Compound  Symmetry  System  Functional  Remark  Result
orthorhombic chrome carbide (Cr$_{3}$C$_{2}$)  Cmcm, no. 63  -  DFT-PBEsol  -  average DOS within approximately ±0.2 eV of the Fermi level 0.703 states/eV per atom
Mn$_{4}$Al$_{3}$  -  (001) slab, ≈10-Å-thick layer, film plane {100} in the underlying cubic frame  mBEEF  -  average DOS within approximately ±0.2 eV of the Fermi level 0.968 states/eV per atom
TlNiO3  Pnma  (100) surface, 8.0 Å film  DFT-PBEsol  -  average DOS within approximately ±0.2 eV of the Fermi level 0.373 states/eV per atom; DOS spin polarization near E$_{F}$ -6.43 %; largest local magnetic moment (spin contribution) 0.511 Bohr magnetons
tetragonal Ti$_{4}$IrAu  P4/mmm, no. 123  -  DFT (LDA)  -  average DOS within approximately ±0.2 eV of the Fermi level 0.517 states/eV per atom
tetragonal Nb$_{3}$W$_{4}$Mo  P4mm, no. 99  (110) surface, 9.0 Å slab  HSEsol  -  average DOS within approximately ±0.2 eV of the Fermi level 0.545 states/eV per atom
Zr$_{3}$RuO  -  (110) slab, approximately 9 Å thick, indexed in the ordered unit cell, with Hf on the outermost Zr sites  TASK  -  average DOS within approximately ±0.2 eV of the Fermi level 0.658 states/eV per atom
orthorhombic Ta$_{6}$Cr$_{5}$Mn  Immm, no. 71  (001) surface, 19.4 Å slab  HISS  -  average DOS within approximately ±0.2 eV of the Fermi level 0.650 states/eV per atom
ErTiGe  -  (001) film, about 8 Å thick, with La for the outermost Er  DFT-HSE06  -  average DOS within approximately ±0.2 eV of the Fermi level 0.329 states/eV per atom; DOS spin polarization near E$_{F}$ 17.00 %; largest local magnetic moment (spin contribution) 0.763 Bohr magnetons
orthorhombic Sr$_{6}$Zn$_{5}$Al  Cmmm, no. 65  (100) surface, 8.1 Å slab  DFT-r2SCAN  -  average DOS within approximately ±0.2 eV of the Fermi level 0.893 states/eV per atom
tetragonal Pr$_{2}$Pt$_{2}$In  P4/mbm, no. 127  (100) surface, 3.9 Å slab  PBEsol+SOC  -  average DOS within approximately ±0.2 eV of the Fermi level 3.119 states/eV per atom; largest local magnetic moment (spin contribution) 2.115 Bohr magnetons; maximum absolute local orbital moment 1.834 Bohr magnetons
rhombohedral Mg$_{4}$Pt$_{2}$PdAu  R$\bar{3}$m, no. 166  (10$\bar{1}$0) surface, 5.2 Å slab  DFT-PBEsol  -  average DOS within approximately ±0.2 eV of the Fermi level 0.340 states/eV per atom
rhombohedral V$_{2}$IrC  R3m, no. 160  (11$\bar{2}$0) surface, 8.5 Å slab  r2SCAN+D3(BJ)-ATM+SOC  -  average DOS within approximately ±0.2 eV of the Fermi level 0.779 states/eV per atom
Pd6AgZn2  Fmmm  -  DFT-r2SCAN  -  average DOS within approximately ±0.2 eV of the Fermi level 0.477 states/eV per atom
monoclinic PdNb$_{2}$S$_{4}$Se$_{2}$  C2/m, no. 12  -  DFT (LDA)  -  average DOS within approximately ±0.2 eV of the Fermi level 0.181 states/eV per atom
Mg4AgIn5  P4/mmm  (110) surface, 9.1 Å film  HSE03  doubtful  average DOS within approximately ±0.2 eV of the Fermi level 0.472 states/eV per atom
PdCu4  C2/m  -  DFT-HSE06  -  average DOS within approximately ±0.2 eV of the Fermi level 0.243 states/eV per atom